First-principles data

formula  symmetry  system  method  remark  result
the reaction SiH2Cl2* → SiHCl2* + H* on Ni/Si-terminated NiSi(111)  -  -  RPBE//rev-vdW-DF2  the reactant is unbound in this method, so this means little  reaction barrier measured from the adsorbed reactant 0.28 eV
the reaction Zr(CH3)(Cp)* → Zr(Cp)* + CH3* on Si-terminated ZrSi2(021) (axes c < a < b)  -  -  RPBE//rev-vdW-DF2  this method puts whole depositions too far uphill  reaction energy with each species adsorbed separately -1.23 eV
gas-phase reaction Ti(nPr)Cl3 → TiHCl3 + propene  -  -  CCSD(T)//PBE0-D3(BJ)  not checked against measurements  molar enthalpy of reaction, Δ_rH_m, at 298 K 140.5 kJ mol⁻¹
non-crystalline In–Ga–Zn oxide with [In]:[Ga]:[Zn] = 2:2:1  -  Ga atom (neighbours O at 1.88, 1.90, 1.97 and 2.12 Å; H at 1.66 Å; nearest metal Zn at 2.74 Å; 1.66 Å from the defect) at interstitial H (charge -1; as H on metal; nearest metals Ga at 1.7 Å, Zn at 1.8 Å, Zn at 2.7 Å, Ga at 3.0 Å and Ga at 3.1 Å)  r2SCAN  such values missed their lab check; a learned potential made the glass; usually not the lowest form at this charge  ⁷¹Ga quadrupolar coupling constant C_Q -22.7 MHz; η_Q 0.85
CH_N defect in free-standing single-layer h-BN  -  -  HSE06  -  stable defect charge q (E_F = midgap) 0.00 e; sole stable charge state 0.00 e
gaseous PN  -  name: phosphorus mononitride  B2GP-PLYP-D3(BJ)//ωB97X-D3(BJ)  spin-contaminated  vertical ionization potential 12.06 eV
α-cristobalite SiO2(101) with 4.9 single silanols per nm²  -  N atom (in C6H17HfN2Se; bonded to 2 C and Hf; one of 2 alike) of the adsorbed product of the step O-Hf(NEtMe)3* + H2Se → O-Hf(NEtMe)2(SeH)* + HNEtMe (earlier: Hf(NEtMe)4 binds at O-H and loses NEtMe as HNEtMe), coverage 0.61 per nm²  r2SCAN on r2SCAN+rVV10 geometries  the product may have lower forms  initial-state Bader charge of N (no core hole) -1.27 e; final-state partial charge on N from Bader analysis, including the charge of the core hole -1.19 e; ΔN_Bader of the adsorbate (core-hole state minus ground state, overestimates charge transfer) 0.12
wurtzite GaN  P6₃mc, No. 186  Na-on-Ga substitution, q = +1, S = 3/2, approximately C_3v symmetry  DD-PBE0 on HSE06 geometries  -  summed spin population Σρ(Ga) -0.06 electrons; summed spin population Σρ(N) 2.99 electrons; summed spin population Σρ(Na) 0.07 electrons
oxygen atom transfer from adsorbed MoO(N(CH₃)₂) to the Mo(111) surface leaving adsorbed Mo(N(CH₃)₂)  -  -  harmonic transition-state theory on rev-vdW-DF2  this method missed its lab check on barriers  decadic logarithm of the forward rate coefficient in s⁻¹ at 200 °C 3.3; decadic logarithm of the forward rate coefficient in s⁻¹ at 300 °C 5.0; decadic logarithm of the forward rate coefficient in s⁻¹ at 400 °C 6.2; log10 of the reverse rate coefficient in s⁻¹ per surface site at 300 °C, for unit coverages of the reacting species 7.2
reactant complex of the gas-phase abstraction Rh(acac)(cod) + H → Rh(cyclo[CH2CH2CHCHCH2CHCHCH])(acac) + H2  -  doublet; acac: acetylacetonate, cod: 1,5-cyclooctadiene  ωB97M-V//ωB97X-D3(BJ)  not checked against measurements  relative enthalpy ΔH at 298 K (isolated reactants taken as zero) -106.1 kJ mol⁻¹
gas-phase dissociation SnCl3(OtBu) → SnCl3 + OtBu  -  -  ωB97M-V//ωB97X-D3(BJ)  not checked against measurements  bond cleavage energy at 0 K 3.19 eV
an isolated pair of neutral Li and Y atoms  -  lowest electronic state found, head-on collision, by centre-of-mass energy  scalar-relativistic PBE0  not checked against measurements  distance of closest approach at 1000 eV 0.3068 Å; distance of closest approach at 3000 eV 0.1764 Å
H at an interstitial site near the interface between (1-100)-oriented 4H-SiC and its SiO₂ overlayer  -  0.1 Å into the 4H-SiC from interface 1, bonded to 1 O at charge +1, bonded to 1 O at charge -1  r2SCAN  one site in one model; its depth differs with its charge; the same calculation in HSE06 missed its lab check  +1/0 CTL referenced to the 4H-SiC VBM 1.49 eV
clean Ru(0001)  -  dichlorobis(cyclopentadienyl)hafnium adsorbed on a full inhibitor layer of acetylacetone (enol) (bound by Hacac → C5H7O2* + ½ H2; 2.5 per nm²), surface cell area 1.57 nm², p = 10 Pa  transition-state theory on optB88-vdW//r2SCAN+rVV10  not checked against measurements; with estimated vibrations  log10 θ_eq of the intact molecule at 250 °C, neglecting reactions -3.8
amorphous InGaZnO4 of low density (5.24 g/cm³)  -  O atom (bonded to 2 In and 1 Zn; 3.65 Å from the defect) at an O vacancy (charge 0; the missing O was bonded to 1 In, 1 Ga and 1 Zn; nearest metals Zn at 1.7 Å, In at 1.7 Å, Ga at 2.8 Å, In at 3.1 Å and Ga at 3.3 Å)  LAK on r2SCAN geometries  such values missed their lab check; a learned potential made the glass; the sign means little, as η is near 1  electric quadrupole coupling constant C_Q of the O-17 nucleus 4.01 MHz
fcc Cu Σ3(112)[1-10] symmetric tilt GB with Cl solute  -  on Cu sites, solute coverage 3.19 atoms/nm²  r2SCAN + Landauer transport  this method missed its lab check on pure metals' clean boundaries; may not be converged  solute-induced increase in specific grain boundary resistance 0.63 fΩ m²; RA product 0.735 fΩ m²; mean electron reflection probability 45.3 %; specific Landauer conductance (per unit area) 0.6167 ×10¹⁵ S/m²